Computed values

LDA on r2SCAN+rVV10 geometries predicts that an unsupported 6-cation-layer HfO₂ (1̄11) slab cleaved from the monoclinic P21/c phase (with 2 H2O taken up on each face, doped with 1 Ti for Hf per 44 Å² cell, dopants in the middle layers) (remark: not checked against measurements; sensitive to the arrangement of H) has a doping-induced change in vacuum-level offset (absolute value) of 0.10 eV.